Simulation summary

SiP2O7 [P63/m, #176] (+1% biaxial strain parallel to (0001)) was studied in HSE06@PBE, where its calculated smallest direct gap equals 8.045 eV.

BiInO3 [Pna21] (+1.6% uniaxial strain along [010]) was studied in r²SCAN, where its calculated smallest direct gap equals 3.514 eV.

Ag2InGaS4 [P-3m1, #164] was studied in HSE, where its calculated smallest direct gap equals 2.049 eV.

Within r²SCAN, Ge6SnSi3C6 [Pm, #6] (-1% biaxial strain parallel to (001)) is found to have a calculated smallest direct gap of 0.552 eV.

Bi3SbSeTe5 [R3m, #160] (+3% biaxial strain parallel to (0001)) was studied in r²SCAN+D4, where its calculated smallest direct gap equals 0.402 eV.

Within HSE, BaCu2O2 [I41/amd] is found to have a calculated smallest direct gap of 2.727 eV.

Within B3PW91, CTe2 [P42/mnm] is found to have a calculated smallest direct gap of 2.866 eV.

Within DSH, MgCdZnSe3 [P63mc] (at 6 GPa) is found to have a calculated smallest direct gap of 2.857 eV.

Within GGA-PBEsol, Na4Cu2PSb [Amm2] is found to have a calculated smallest direct gap of 0.642 eV.

Within HSE, delafossite LaCuO2 [R-3m, #166] (-1.5% biaxial strain parallel to (11-20)) is found to have a calculated smallest direct gap of 3.909 eV, an energy relative to the unstrained cell of 5.169 meV/atom and a mean in-plane stress, positive in tension of -3.084 GPa.

PbGeSeO6 [P312, #149] (ε_[0001] = -1.5%, uniaxial) was studied in N12, where its calculated smallest direct gap equals 2.131 eV.

CClN [Pmmn] (at 1.5 GPa) was studied in HSE06+D3, where its calculated smallest direct gap equals 7.442 eV.

Na3TaF8 [C2/c, #15] (-1% biaxial strain parallel to (100)) was studied in r²SCAN, where its calculated smallest direct gap equals 5.618 eV.

ReSTe [F-43m, #216] (biaxially strained by +3% in the (111) plane, cell otherwise fixed) was studied in revM06 (remark: doubtful: the step to a band edge, which was taken from another method's bands, may not hold here), where its calculated smallest direct gap equals 2.131 eV.

K2NiF4-type Ca2GeO4 [I4/mmm] (+0.75% biaxial strain in the (100) plane) was studied in WC, where its calculated smallest direct gap equals 3.675 eV.

Within DD-PBE0, C16H11IO [P1, #1] (under 2 GPa pressure) is found to have a calculated smallest direct gap of 3.377 eV.

Within GGA-PBEsol, LuGaO3 [Imma, #74] is found to have a calculated smallest direct gap of 3.534 eV.

Within HSE, Mg4Sn3GeAs8 [P1, #1] is found to have a calculated smallest direct gap of 1.385 eV.

LaYO3 [P-6m2, #187] was studied in RS-DDH, where its calculated smallest direct gap equals 4.434 eV.

ZrHfSnS6 [P3m1, #156] (lattice fixed to that of ZrHfSnSe6) was studied in HSE, where its calculated smallest direct gap equals 2.595 eV.

Within SCAN0, Ba6SnO8 [Fm-3m, #225] (-3% biaxial strain parallel to (001)) is found to have a calculated smallest direct gap of 3.583 eV.

CN6O [Pnma, #62] was studied in HSE06+D3(BJ), where its calculated smallest direct gap equals 4.894 eV.

Within DD-r²SCANH, La2S2HF [P-6m2] (on the lattice of La2Se2HF) is found to have a calculated smallest direct gap of 3.911 eV.

Within r²SCAN, hexagonal InGaO3 (+2.25% shear, axes [1-100] and [0001]) is found to have a calculated smallest direct gap of 2.393 eV. Experiment gives unstrained InGaO3 (β-Ga2O3 type, C2/m) a band gap of 3.3 eV (approximate).

Within HSE06+D3(BJ), Hf3PtSe8 [P-3m1, #164] (-3% biaxial strain parallel to (0001)) is found to have a calculated smallest direct gap of 1.859 eV.

C6H14N2 [P21/c] was studied in TM, where its calculated smallest direct gap equals 4.502 eV.

LaAuSe2 [Pc, #7] was studied in MS2, where its calculated smallest direct gap equals 2.074 eV.

Within HSE, AgGaS2 [R-3m, #166] (+2.25% shear, axes [11-20] and [1-100]) is found to have a calculated smallest direct gap of 2.270 eV, a hole mass (harmonic mean over directions) of 0.556 m_e, an energy relative to the unstrained cell of 1.062 meV/atom and a shear stress of 0.735 GPa. As measured, unstrained AgGaS2 (chalcopyrite, I-42d) has a band gap of 2.55 eV.

MgZn5S5Se [P3m1] was studied in HSE, where its calculated smallest direct gap equals 2.812 eV.

BeTiIrAl [F-43m, #216] was studied in HSE, where its calculated smallest direct gap equals 1.619 eV, its hole mass (harmonic mean over directions) equals 0.517 m_e, its shear modulus (Hill average) equals 82.78 GPa, its Young's modulus (Hill average) equals 217.9 GPa, its elastic constant C11 equals 243.3 GPa and its elastic constant C12 equals 174.3 GPa.

Ba2TiGeO6 [P4/mmm, #123] was studied in evGW0@PBEsol, where its calculated smallest direct gap equals 4.696 eV and its median energy of the optical transitions equals 10.71 eV.

Within HSE06@PBE, H6InGaN2F6 [Cm, #8] (biaxially strained by +2% in the (001) plane, cell otherwise fixed) is found to have a calculated smallest direct gap of 6.696 eV.